compound  system  functional  remark  ΔH_rxn at 298 K [kJ/mol]  Δ_rG(100 °C, 1 bar) [kJ/mol]  Δ_rG(200 °C, 1 bar) [kJ/mol]  Δ_rG(300 °C, 1 bar) [kJ/mol]  Δ_rG(400 °C, 1 bar) [kJ/mol]
gas-phase reaction CH3CH2SH + SiCl(OSiH3)3 → HCl + Si(OSiH3)3(SCH2CH3)  second reactant: a molecular model of a chloride; surface modeled: silica  ωB97M-V//ωB97X-D3(BJ)  not checked against measurements  39.4  60.2  65.9  71.6  77.2